* CoO2 [No. 58], (120) face: DFT (r2SCAN) surface energy γ 1.60 J/m^2
* ZnMg2Li3As3 [No. 119]: DD-RSH-CAM with spin-orbit coupling calculated band gap Eg 1.64 eV
* In3AsSe6 [No. 2]: AMSET without the carriers' screening of phonons (r2SCAN's bands fitted to HSE06's, with spin-orbit coupling) fraction of hole scattering due to polar phonons in the pure crystal at 600 K 94 %, ratio of the maximum p-type power factor along the best axis to the worst-axis power factor at the same carrier concentration (AMSET, 600 K) 11.3, peak thermoelectric power factor (PF) for holes along the most favorable axis calculated with AMSET at 600 K 10.8 μW/(cm K²), AMSET electrical conductivity at 600 K for a hole concentration of 10¹⁹ cm⁻³ 12 S/cm, μh (p = 10¹⁹ cm⁻³, 600 K, AMSET) 8 cm²/Vs
* Ti6Si2B [No. 189]: DFT (r2SCAN) K0 158 GPa